Calculated properties

According to harmonic transition-state theory on r2SCAN+rVV10//rev-vdW-DF2, the reaction NH3* → NH2* + H* on Ir(211) precovered with 1.6 (EtCp) per nm² (1.82 nm² cell) (remark: the same calculation in rev-vdW-DF2 missed its lab check on clean surfaces' barriers) has a log10 of the forward rate coefficient in s⁻¹ at 200 °C of 4.9, a log10 of the forward rate coefficient in s⁻¹ at 300 °C of 6.3, a log10 of the forward rate coefficient in s⁻¹ at 400 °C of 7.3 and a log10 of the backward rate constant in site⁻¹ s⁻¹ at 300 °C and unit coverages of -1.5.